Computed values

r²SCAN run on K2Mg3F8 (C2/m) finished: r2SCAN gap without SOC = 7.35 eV
r²SCAN run on Pb(SH)2 (Pm) finished: r2SCAN gap without SOC = 1.72 eV